Calculated properties

Compound & Symmetry & Case & Theory & Mean lattice constant a (of the host's cell) [Å] \\
\hline
Mo & Im-3m & ordered alloy with Be on 1 of 16 Mo sites, neutral Mo15Be cell of symmetry Pm-3m & RPBE & 3.154 \\